Calculated properties

[DFT-HSE06] B2O3 (Fdd2): calculated E_gap = 7.7 eV [experiment: B2O3 (phase not stated): band gap 9.0 eV]